Formula & Case & Method & Remark & C 1s binding energy (referenced to the vacuum level of the adsorbate-free surface, calibrated to one measured line) [eV] \\
\hline
low-cristobalite SiO$_2$ (101) facet terminated by single silanols at 4.9/nm² & C atom (in C4H11OSi; bonded to 2 H, O and C) of the adsorbed product of the step O-H* + SiMe3(OEt) → O-SiMe2(OEt)* + CH4, adsorption density 0.61 nm⁻² & HSE06 ΔSCF on r2SCAN+rVV10 geometries & its lab check passed, but had no case like this; the product may have lower forms & 292.71 \\